Calculated properties

Task: estimate the HSE result for PtSbAs (P213).
Answer: calculated energy gap 0.3 eV

Q: What does PBEsol with the coupling to phonons give for Y2NbRu3 intermetallic (Cmmm)?
A: The γ is 5.41 mJ/(mol K²).